Simulation summary

## L12-ordered Au₃Ag
isotropic Eliashberg theory in PBEsol results
superconducting temperature by isotropic Eliashberg theory: 0.0 K

## ZrCuGeAs (space group P4/nmm)
isotropic Eliashberg theory in PBEsol results
superconducting temperature by isotropic Eliashberg theory: 0.0 K

## Re₄V₃Si (space group Im3̄m, no. 229)
isotropic Eliashberg theory in PBEsol results
superconducting temperature by isotropic Eliashberg theory: 0.0 K

## IrCuBe2 (space group Fm-3m)
isotropic Eliashberg theory in PBEsol results
superconducting temperature by isotropic Eliashberg theory: 0.0 K

## SrBa₃ (space group Pm3̄m, no. 221)
isotropic Eliashberg theory in PBEsol results
superconducting temperature by isotropic Eliashberg theory: 0.3 K

## Hg₃Sr (space group P6₃/mmc, no. 194)
isotropic Eliashberg theory in PBEsol results
superconducting temperature by isotropic Eliashberg theory: 2.3 K

## Mo2CH (space group I41/amd)
isotropic Eliashberg theory in PBEsol results
superconducting temperature by isotropic Eliashberg theory: 10.7 K

## ZnCu₂Ti (space group Fm3̄m, no. 225)
isotropic Eliashberg theory in r²SCAN results
superconducting temperature by isotropic Eliashberg theory: 0.0 K

## InAuZr₂ (space group I4/mmm, no. 139)
isotropic Eliashberg theory in PBEsol results
superconducting temperature by isotropic Eliashberg theory: 1.6 K

## Pd2Bi2Sb (space group R3m)
isotropic Eliashberg theory in PBEsol results
superconducting temperature by isotropic Eliashberg theory: 2.0 K

## TlSc₂C (space group P6₃/mmc, no. 194)
isotropic Eliashberg theory in PBEsol results
superconducting temperature by isotropic Eliashberg theory: 0.0 K

## Ca2Cu2Ga (space group Immm)
isotropic Eliashberg theory in PBEsol results
superconducting temperature by isotropic Eliashberg theory: 0.0 K

## AlLu₃ (space group Pm3̄m, no. 221)
isotropic Eliashberg theory in PBEsol results
superconducting temperature by isotropic Eliashberg theory: 0.2 K

## Pb₃In (space group R3̄m, no. 166)
isotropic Eliashberg theory in PBEsol results
superconducting temperature by isotropic Eliashberg theory: 4.5 K

## SrRu2Ge2 (space group I4/mmm)
isotropic Eliashberg theory in PBEsol results
superconducting temperature by isotropic Eliashberg theory: 0.0 K

## InCu (space group P6/mmm, no. 191)
isotropic Eliashberg theory in PBEsol results
superconducting temperature by isotropic Eliashberg theory: 0.0 K